parallel bilayer of Bi2Se3 on InSe sliding from AbbA BcAbC to AbbA CaBcA stacking, site order bottom to top, uppercase = anion, coherently strained layers; DFT (LDA) (remark: not checked against measurements); a-axis lattice constant: 4.020 Å; Δ(V_vac,top − V_vac,bottom): 31.2 mV; switchable 2D polarization (half the absolute change in out-of-plane dipole moment per unit area): 0.138 pC/m; sliding barrier (out of AbbA CaBcA stacking): 27.82 meV per unit cell; sliding barrier per area (out of AbbA CaBcA stacking): 1.988 meV/Å²; sliding barrier (out of AbbA BcAbC stacking): 23.86 meV per unit cell
unimolecular gas-phase decomposition of (CF3)2CO to CF3CO + CF3, parent molecule: hexafluoroacetone; r²SCAN-D4//ωB97X-D3(BJ) (remark: not checked against measurements); BDE(0 K): 3.22 eV
isolated neutral Kr–Te atom pair, lowest-energy electronic solution found, vs. two non-interacting atoms; scalar-relativistic Hartree-Fock (remark: not checked against measurements); pair interaction energy at an interatomic distance of 3.5 Å: 0.161 eV; pair interaction energy at an interatomic distance of 3.75 Å: 0.078 eV
amorphous In-Ga-Zn-O (In:Ga:Zn = 2:2:1), O atom (bonded to 2 Ga and 1 Zn at 1.86 to 2.01 Å) (the higher in coupling of 2 such), pristine structure from quench run 1; DFT-r2SCAN (remark: such values missed their lab check; a learned potential made the glass); ¹⁷O QCC (C_Q): 6.11 MHz; quadrupole asymmetry parameter η: 0.74